First-principles data

formula; space group; case; method; remark; result
AlAgCoTi; P4mm, tetragonal; -; r2SCAN; -; "a-axis lattice constant 2.849 Å; lattice parameter c 7.017 Å"
RhTeBr; P3m1, trigonal; -; LDA+SOC; -; "hole eff. mass (directional harmonic avg.) 0.929 mₑ; polycrystalline shear modulus in the Voigt-Reuss-Hill approximation 17.84 GPa; Hill-averaged Young's modulus 45.96 GPa; elastic modulus C11 105.8 GPa; elastic modulus C12 39.80 GPa"
HfTi3S8; R-3m; -; PBEsol; -; "polycrystalline shear modulus in the Voigt-Reuss-Hill approximation 32.07 GPa; Hill-averaged Young's modulus 79.63 GPa; maximum phonon frequency at Γ (simulation cell) 371.8 cm^-1; Voigt-Reuss-Hill Poisson ratio ν_VRH 0.241; aggregate compressional wave velocity VP 4.783 km/s; aggregate shear-wave velocity VS 2.792 km/s"
InCu2Mg; P63/mmc, hexagonal; (10-10) slab, 11.3 Å slab; LDA; doubtful: it includes the strain energy of another functional's geometry; surface formation energy 1.5 J/m2
BaMg2S3; Immm; (010) surface, 12.9 Å film; r2SCAN; -; ionization potential (IP) 4.9 eV
Sc2InS; R-3m; (11-20) surface, 3.5 Å film; LDA; -; average DOS within approximately ±0.2 eV of the Fermi level 1.197 states/eV per atom
InCuPd4; C2/m, monoclinic; -; r2SCAN+rVV10; -; heat of formation -0.3 eV per atom
Bi3AsS3; P21/m; (010) surface, 6.2 Å film; HSE06; -; computed minimum direct band gap 0.561 eV